{"formula": "tetragonal Mn-Ni-Ga compound MnNiGa4", "sg": "P4/mmm, tetragonal", "xc": "PET-OMat-S (machine-learned potential)", "isotropic shear modulus μ (Hill approximation) [GPa]": 39.54, "VRH-averaged elastic modulus E [GPa]": 104.7, "single-crystal elastic constant C11 [GPa]": 163.6, "single-crystal elastic constant C12 [GPa]": 47.24, "single-crystal elastic constant C13 [GPa]": 66.72, "single-crystal elastic constant C33 [GPa]": 216.7}